Calculated properties

Q: What does PET-OMAD-S (machine-learned potential) give for BaPd2Ge(11-20) (R-3m) (4.4 Å film)?
A: The surface energy per unit area is 0.87 J/m².

Task: estimate the MS1 result for NiCu3Al(11-20) (R3m) (9.1 Å film) (remark: doubtful: it includes the strain energy of another functional's geometry).
Answer: surface energy per unit area 1.40 J/m²

Q: What does BEEF-vdW give for the (101) surface of Cs2Ga3 (I4/mmm) (11.6 Å film) (remark: doubtful: it includes the strain energy of another functional's geometry)?
A: The surface energy per unit area is 0.04 J/m².

Task: estimate the HSE12s result for ZrRuNiIn(110) (F-43m) (9.0 Å film) (remark: doubtful: it includes the strain energy of another functional's geometry).
Answer: surface energy per unit area 1.64 J/m²

Task: estimate the DFT-LDA result for Sn6SSe5(010) (C2/m) (6.3 Å film) (remark: doubtful: it includes the strain energy of another functional's geometry).
Answer: surface energy per unit area 0.62 J/m²

Q: What does DFT-LDA give for the (100) surface of BaPt2Zn4 (P42/mnm) (7.9 Å film) (remark: doubtful: it includes the strain energy of another functional's geometry)?
A: The surface energy per unit area is 1.69 J/m².

Task: estimate the r2SCAN meta-GGA result for Cd5SSeTe3(11-20) (R3m) (8.9 Å film).
Answer: surface energy per unit area 0.25 J/m²

Q: What does optPBE-vdW give for Ag2ZnIn2S5(010) (Cm) (6.0 Å film) (remark: doubtful: it includes the strain energy of another functional's geometry)?
A: The surface energy per unit area is 0.58 J/m².

Q: What does HSE06 hybrid DFT give for Nb2PdSi2(100) (P4/mbm) (19.1 Å film) (remark: doubtful: it includes the strain energy of another functional's geometry)?
A: The surface energy per unit area is 2.58 J/m².

Q: What does r²SCAN+rVV10 give for CoAuCuSn3(10-10) (P-3m1) (7.0 Å film)?
A: The surface energy per unit area is 1.20 J/m².

Task: estimate the PET-OMat-S (machine-learned potential) result for the (100) surface of Ba2Y2Bi2S (I4/mmm) (7.7 Å film).
Answer: surface energy per unit area 0.47 J/m²

Task: estimate the optB86b-vdW+SOC result for the (100) surface of Y3Fe2B2N3 (I4/mmm) (3.4 Å film) (remark: doubtful: it includes the strain energy of another functional's geometry).
Answer: surface energy per unit area 2.34 J/m²